Calculated properties

Compound & Space group & Case & Theory & Remark & Result & observed \\
\hline
β-mercury sulfide(100) & F-43m & - & DFT (r2SCAN) & - & valence band maximum below the vacuum level 5.76 eV & HgS (phase not stated): ionisation energy 5.9 eV (photoelectric threshold) \\
Al7Cu16Er6(111) & Fm-3m & - & DFT (r2SCAN) & - & γ_surf 1.61 J m-2 & - \\
BaSiF6 & F-43m & (110) surface & DFT (r2SCAN) & - & γ_surf 0.27 J m-2 & - \\
HfCuGe & Pnma & - & DFT (r2SCAN) & - & current spin polarization P (majority minus minority) 0.00 %; lowest intraband plasma frequency over all polarization directions 2.91 eV; maximum plasma frequency over all directions 3.87 eV; resistivity × mean free path (ρλ) 19.3 10⁻¹⁶ Ω m²; resistivity × electron MFP, best axis 14.2 10⁻¹⁶ Ω m²; ρλ along the worst axis 25.0 10⁻¹⁶ Ω m² & - \\
GaSr3Na3As4 & P63mc & - & r2SCAN+rVV10 & - & ΔEf -1.01 eV atom⁻¹ & - \\
Be2IrTi & Fm-3m & - & DFT (r2SCAN) & −1.06 eV and −0.94 eV on other faces & ΔE_H* (r2SCAN) -0.68 eV & - \\
Th2C & R-3m & - & r2SCAN+D4 & - & highest magnetic moment on any atom 0.04 μ_B; saturation magnetic polarisation Js 0.02 T; abs((N_↑ − N_↓)/(N_↑ + N_↓)) at EF 7 % & - \\
TlRbO & C2/m & - & r2SCAN+rVV10 & - & mass per unit volume 6.82 g/cc; signed distance to the hull of all other phases (positive above) -104 meV atom⁻¹; E_coh 3.12 eV atom⁻¹ & - \\
In2Se3 & P-3m1 & (0001) surface & r2SCAN+rVV10 & - & valence band maximum below the vacuum level 6.52 eV & - \\
Ti7ScZn8F48(01-12) & R-3 & - & DFT (r2SCAN) & - & γ_surf 0.33 J m-2 & - \\
alpha-sodium metavanadate & C2/c & - & the RPA on formation and cohesion (on r2SCAN's orbitals) & - & E_f (RPA) -2.37 eV atom⁻¹ & formation enthalpy -1145.8 kJ/mol (298 K) \\
NbLaSi(001) & P4/nmm & - & DFT (r2SCAN) & - & work function Φ 2.24 eV & - \\